Rh2SiGe (Pmc21), 1 + 1 superlattice
functional: r²SCAN
Si–neighbour distance averaged over the 8 closest atoms: 2.550 angstrom

PtRuNi2Si4 (Pm)
functional: GGA-PBE
Si–neighbour distance averaged over the 8 closest atoms: 2.497 angstrom